Calculated properties

InNi$_{2}$Y$_{2}$ in Cmmm, orthorhombic, relaxed using the r2SCAN functional, c the shortest axis and b the longest
functional: DFT-HSE06
ballistic conductance per area (across the (111) plane): 0.628 ×10¹⁵ S/m²